Simulation summary

Crystal; Space group; Case; experiment; Functional; Remark; Formation energy per atom [eV per atom]
Ga3InAl2P6; Cm, monoclinic; -; -; revPBE+D3(BJ); doubtful: the cell isn't fully relaxed; -0.42
Ga2Sc; Fd-3m, cubic; -; -; r2SCAN; -; -0.57
rock salt HfN; Fm-3m, cubic; -; formation enthalpy = -368.84 kJ/mol (298 K); r2SCAN+D3(BJ)-ATM; -; -1.93
AlGa7P2As6; Cm; -; -; PBE; doubtful: it includes the strain energy of another functional's geometry; -0.36
HgCdMgTe3; Imm2, orthorhombic; -; -; PET-OMAD-S (machine-learned potential); -; -0.44
HgK4As2; R-3m, rhombohedral; -; -; PET-MAD-S 1.6 (machine-learned potential); -; -0.58
Mg2Cd2ZnCuO6; Cm; -; -; PBEsol; -; -1.52
Rh3Pt; Pm-3m; -; -; PBEsol; -; -0.02
BaSrF4; Pmn21; -; -; PBE; -; -3.83
ScGaO3; R32; -; -; LDA; doubtful: it includes the strain energy of another functional's geometry; -3.00
Sn4S2Te5Se; Pm, monoclinic; -; -; PBE+D3(BJ); -; -0.21
GeP3; R-3m, rhombohedral; -; -; PBE; doubtful: it includes the strain energy of another functional's geometry; 0.01
CsAg3S2; C2/m; -; -; PBE+D4; doubtful: it includes the strain energy of another functional's geometry; -0.43
Au4MnSc; C2/m, monoclinic; -; -; MACE-MPA-0 (machine-learned potential); -; -0.45
ordered Ga0.5Al0.5P; Pmc2_1, orthorhombic; -; -; r2SCAN; doubtful: it includes the strain energy of another functional's geometry; -0.62
CrTiHf4C2N4; Amm2, orthorhombic; -; -; PBE; doubtful: it includes the strain energy of another functional's geometry; -1.41
ordered Mg0.75Cd0.25O; Pm-3m, cubic; -; -; MACE-MPA-0 (machine-learned potential); -; -2.29
NiPtCoFe3; Amm2, orthorhombic; -; -; r2SCAN; doubtful: it includes the strain energy of another functional's geometry; -0.14
GeSi5; P21/m; -; -; r2SCAN; -; 0.01
VSnSe4; P2/m; -; -; r2SCAN+D3(BJ); -; -0.56
Cd8SeS3Te4; P3m1, trigonal; -; -; SevenNet-0 (machine-learned potential); -; -0.53
MoTaSe4; Pmmn, orthorhombic; -; -; PBE+D3(BJ); -; -0.73
Nb2BaO6; P-31m, trigonal; -; -; MACE-MPA-0 (machine-learned potential); -; -2.93
Ta2O5; Cmmm, orthorhombic; -; Ta2O5 (phase not stated): formation enthalpy = -488.8 kcal/mol, or -3.028 eV/atom (298 K, combustion calorimetry); SevenNet-l3i5 (machine-learned potential); -; -2.84
HfSTe; P3m1, trigonal; -; -; rev-vdW-DF2; -; -1.32
ordered Sc0.6Al0.4N; C2/m, monoclinic; -; -; r2SCAN; -; -1.82
ordered Hf0.5Zr0.5Se3; Pm, monoclinic; isolated sheet, 1 layer; -; LDA; doubtful: it includes the strain energy of another functional's geometry; -1.04
SnGeO4; P-421m; -; -; revTPSS; doubtful: it includes the strain energy of another functional's geometry; -1.71
Cr2MoNbN2; P4mm, tetragonal; -; -; LDA; doubtful: it includes the strain energy of another functional's geometry; -0.91
GaAlIn2O6; Cm, monoclinic; -; -; MACE-MPA-0+D3(BJ) (machine-learned potential); -; -2.21
WNbS4; Cm, monoclinic; -; -; PBE+D3(BJ); -; -1.06
2H-WSSe; -; -; -; r2SCAN+rVV10; doubtful: it includes the strain energy of another functional's geometry; -0.78